With r2SCAN+rVV10 shifted to the HSE06 gap, we obtain for C10H17NO5S (space group C2, no. 5) a n (E ∥ b, λ = 589 nm) of 1.61, a RI at 589 nm (7° from the c axis) of 1.69 and a refractive index (589 nm, nearly ⊥ bc plane) of 1.75.